Calculated properties

Q: What does TPSS give for an ultrathin sheet of SnSb2Te4 (R-3m) (1 layer)?
A: The effective mass of electrons is 0.10 m₀.

Task: estimate the r2SCAN+D3(BJ) result for the (010) surface of VNbO4 (P21/c) (4.7 Å film).
Answer: CBM depth below vacuum 4.9 eV

Task: estimate the rev-vdW-DF2 result for nitrogen replacing sulfur (next to 3 Mo) in ordered Mo0.5W0.5S2 (P-6m2) (under -1% of biaxial strain in the (0001) plane, 1 in 16).
Answer: unit-cell parameter a 3.119 Å, cell parameter along the c axis 12.34 Å, ⟨d⟩ from the doped site to its 3 NNs 1.996 Å and volume change per atom -0.941 %

Task: estimate the DFT (PBEsol) result for the MgPb(110) surface (P4/mmm) (7.8 Å film) (remark: doubtful: it includes the strain energy of another functional's geometry).
Answer: surface energy γ 0.5 J/m2

Q: What does MACE-MPA-0+D3(BJ) (machine-learned potential) give for ordered Mg0.75Zn0.25O (Pm-3m)?
A: The formation energy per atom is -2.6 eV atom⁻¹.

Q: What does DFT (PBE) give for TaWMo (I4mm)?
A: The density of states within about 0.4 eV of the Fermi energy is 0.445 states/eV per atom.

Task: estimate the DFT (PBE) result for TiRu3O8 (Immm).
Answer: unit-cell parameter a 5.909 Å, cell parameter along the b axis 6.604 Å, cell parameter along the c axis 6.604 Å, volumetric mass density 6.174 g/cm³, average nearest-neighbor distance 1.944 Å and average nearest-neighbor distance around Ru (CN = 6) 1.981 Å

Task: estimate the DFT (PBEsol) result for LaYAl6 (P-6m2).
Answer: vL (polycrystal) 5.730 km/s, transverse elastic wave velocity in the polycrystal 3.337 km/s and Debye temperature derived from elastic moduli 403.1 K